Sc4BN5 in Pca21 / r²SCAN / calculated band gap Eg 0.33 eV
ScSn2Bi3 in P3m1 / r2SCAN+rVV10 / average volume per atom 32.6 Å3/atom
AgBaAs in P6_3/mmc, (10-12) surface / r2SCAN+rVV10 / ionisation energy 3.21 eV
IrMnMg in P4/nmm / r²SCAN / net magnetization 0.00 μB/atom
YScO2 in R-3m / r²SCAN / average volume per atom 12.5 Å3/atom
Ni3NbSe5 in Cm / r2SCAN+rVV10 / ΔEf -0.55 eV/atom
alpha-PbO2-type IrO2 / r2SCAN+rVV10 / net magnetization 0.00 μB/atom
Rh2CoLi3O6 in C2/m / r2SCAN+U / calculated band gap Eg 1.71 eV
Mn2NbO6 in P42nm / a test of r2SCAN+U's magnetic order (no splitting calculated) / mean AM spin splitting at the HSE06 level 0.000 eV
RbSb in P2_12_12_1, (101) surface / r2SCAN+rVV10 / surface formation energy 0.23 J/m²
CuPd2F6 in Pbcn / r²SCAN / maximum local moment m_max 1.35 μB / magnetisation μ0M 0.00 T / energy gain of the FM state over the most stable alternative spin configuration -70 meV per magnetic atom
Zn2La2BN3 in Imm2 / r²SCAN / net magnetization 0.00 μB/atom
Ti2MnSe6 in P-31m, element: Mg / r2SCAN+rVV10 / Mg insertion capacity 83 mAh/g
Sn4O9P2 in I-42m / r2SCAN+rVV10 / net magnetization 0.00 μB/atom
CaFe3Sn4 in Fmmm / r²SCAN (remark: the magnetic order is undecided) / maximum local moment m_max 2.83 μB / magnetisation μ0M 0.56 T / abs((N_↑ − N_↓)/(N_↑ + N_↓)) at EF 8 % / energy gain of the FM state over the most stable alternative spin configuration 3 meV per magnetic atom
PNTe in P-62m / r2SCAN+rVV10 / crystallographic density Dx 4.26 g/cc / energy above the convex hull of competing phases 286 meV per atom / atomisation energy per atom 3.58 eV/atom